Formula	Case	Functional	Remark	Result
α-quartz SiO2(10-10) with 7.6 vicinal silanols per nm²	etch step (*O)3Si(OH) + HF(g) + NH3(g) → (*O)2SiF(OH) + *OH + NH3(g) (HF breaking the Si-O back bond, with NH3 as the proton's relay), 1.31 nm² slab model	rev-vdW-DF2//r²SCAN+rVV10	not checked against measurements	co-adsorption energy of both molecules before reaction (negative if bound) -1.35 eV; reaction energy (from the separated reactants to the separated products) 0.53 eV; reaction energy (from the separated reactants to the separated products, at the best site found) -0.36 eV; reaction energy (from the separated reactants to the adsorbed products, before desorption) 0.03 eV
Si0.5Ge0.5(100)-(2×1) surface, each dimer atom capped by one H	etch step (*Ge)(*GeH)(*Si)SiH + HF(g) + HF(g) → (*Ge)(*GeH)(*Si)SiF + HF(g) + H2(g) (HF replacing H, with a second HF as the proton's relay), initial bond lengths at one Si site: Si–H 1.49 Å, Si–Si 2.36 Å, Si–Ge 2.40 and 2.45 Å, cell area 1.22 nm²	rev-vdW-DF2//r²SCAN+rVV10	not checked against measurements; one random arrangement of the alloy	co-adsorption energy of both molecules before reaction (negative if bound) -0.48 eV; reaction energy (from the separated reactants to the separated products) -1.00 eV; reaction energy (from the separated reactants to the adsorbed products, before desorption) -1.38 eV; desorption energy of both gaseous products 0.38 eV
β-Si3N4(0001) surface with 6.0 OH groups and 6.0 NH groups per nm²	etch step (*N)2SiF2 + HF(g) + NH3(g) → (*N)SiF3 + *NH + NH3(g) (HF breaking the Si-N back bond, with NH3 as the proton's relay; once the site has reacted with 1 HF; the site also has a dative bond to *NH2), 1.50 nm² slab model	HSE06-D3(BJ)//r²SCAN+rVV10	not checked against measurements; a lower adsorbed state, with the proton already passed, may exist; a proton is already shared or passed in the adsorbed state; the surface is metastable, as it has a lower form	co-adsorption energy of both molecules before reaction (negative if bound) -1.65 eV
Si(100)-(2×1) with one OH and one H on each dimer, all OH on the same side of the dimer row	etch step (*Si)2(*SiH)Si(OH) + H2O(g) + H2O(g) → (*Si)(*SiH)Si(OH)2 + *SiH + H2O(g) (H2O breaking the Si-Si back bond, with a second H2O as the proton's relay), A = 1.18 nm² per surface cell	ωB97M-V//r²SCAN+rVV10	not checked against measurements	co-adsorption energy of both molecules before reaction (negative if bound) -1.21 eV; reaction energy (from the separated reactants to the separated products) -0.48 eV; reaction energy (from the separated reactants to the separated products, at the best site found) -0.63 eV; reaction energy (from the separated reactants to the adsorbed products, before desorption) -1.04 eV